First-principles data

At the r2SCAN+U level, BaLa₄Cu₅O₁₂ (P4/m) shows a mean Ba Bader volume of 22.6 Å³, a mean La Bader volume of 18.0 Å³, a mean Cu Bader volume of 10.2 Å³ and a mean O Bader volume of 12.1 Å³. According to r2SCAN+rVV10, Ca4AsBr5 (C2/m) has a single-crystal elastic constant C44 of 18.0 GPa, a single-crystal elastic constant C55 of 9.4 GPa, a single-crystal elastic constant C66 of 15.0 GPa, a single-crystal elastic constant C15 of 2.4 GPa, a single-crystal elastic constant C25 of -2.1 GPa and a single-crystal elastic constant C35 of -5.4 GPa. According to DFT-r2SCAN, Ba₂Mg₁₂Al₅ (R-3m) has an E_form of -0.08 eV atom⁻¹. According to DFT-r2SCAN, CaCuSn₂ (Immm) has an unscreened Drude ħω_p of 3.81 eV, a lowest principal unscreened plasma frequency of 3.10 eV, a lowest volume plasmon energy Ep of 12.91 eV, a −ε1/ε2 at 633 nm of 0.15, a solar absorptivity of the opaque material of 39 % and a T_vis of a 10 nm film of 25 %. At the DFT-r2SCAN level, Ni₈AlGe₂ (C2/m) shows a mean Ni Bader volume of 11.7 Å³, a mean Al Bader volume of 5.5 Å³ and a mean Ge Bader volume of 12.5 Å³. At the r2SCAN shifted to the HSE06 gap level, CaCu2O4 (I41/a) shows an ordinary-ray index of refraction at a wavelength of 589 nm of 2.64 and a refractive index nc at 589 nm of 3.37. According to DFT-r2SCAN, NiAuGa (Cmcm) has a σ_abs/V for a small spherical nanoparticle in water at λ = 400–700 nm of 20 μm²/μm³ and a σ_abs/V for a small spherical nanoparticle in water at λ = 700–1350 nm of 5.4 μm²/μm³. At the DFT-r2SCAN level, BaLa₃Ru (Pmmm) shows a volume per atom of 40.4 Å3/atom. According to DFT-r2SCAN, Ta₅V (Cmcm) has a reflectivity at 450 nm of 61 %, a reflectivity at 550 nm of 61 %, a reflectivity at 633 nm of 60 % and a reflectivity at 650 nm of 60 %. At the DFT-r2SCAN level, TlVO₂(SO₄)·3H₂O (P2₁) shows a mean Bader charge on thallium atoms of 0.89 e, a mean Bader charge on vanadium atoms of 2.30 e, a mean Bader charge on hydrogen atoms of 0.64 e, a mean Bader charge on sulfur atoms of 4.08 e and a mean Bader charge on oxygen atoms of -1.23 e. According to DFT-r2SCAN, La2AgAu3 (Fmmm) has an occupation n_5d per La atom of 2.2, a centroid of the occupied La 5d PDOS (EF = 0) of -2.58 eV, an occupation n_4f per La atom of 0.2, a centroid of the occupied La 4f PDOS (EF = 0) of -2.17 eV, an occupation n_4d per Ag atom of 9.8 and a centroid of the occupied Ag 4d PDOS (EF = 0) of -5.08 eV. At the r2SCAN+U level, K₂NiPd₃F₁₂ (P1) shows an occupation n_3p per K atom of 6.0, a mean energy of the filled potassium 3p states measured from the valence band edge of -12.61 eV, an occupation n_3d per Ni atom of 8.1, a mean energy of the filled nickel 3d states measured from the valence band edge of -3.15 eV, an occupation n_4d per Pd atom of 8.0 and a mean energy of the filled palladium 4d states measured from the valence band edge of -2.97 eV.